Computed values

formula	symmetry	method	electronic density of states at the Fermi level N(EF) [per eV per atom]
monoclinic W2Ti4C3P3	C2/c, No. 15	r2SCAN	0.32
orthorhombic AlNi2MgY8	Imm2, No. 44	r2SCAN	0.91
tetragonal SnZr2Sb3	P-4m2, No. 115	r2SCAN	0.33
tetragonal Zr2HfSb2	P4/mbm, No. 127	r2SCAN	0.44
WMo5	Cmmm	r2SCAN	0.50
rhombohedral Ag7Mg2Sr3	R-3m, No. 166	r2SCAN	0.50
orthorhombic Rh13Cr3	Amm2, No. 38	r2SCAN	0.94
tetragonal Zn2HfSc3	P4/mmm, No. 123	r2SCAN	0.86
rhombohedral Cu2NiCa	R3m, No. 160	r2SCAN	0.44
tetragonal W4VNb3	P4/mmm, No. 123	r2SCAN	0.65
Cu3Al	Pmmm	r2SCAN	0.27
rhombohedral Al2Zn15La2	R-3m, No. 166	r2SCAN	0.20
tetragonal CrV7	I4/mmm, No. 139	r2SCAN	1.50
HfNb5	Cmmm	r2SCAN	1.35
tetragonal ordered NbW0.2Mo0.8	P4/mmm, No. 123	r2SCAN	0.57
orthorhombic PtSi	Cmcm, No. 63	r2SCAN	0.27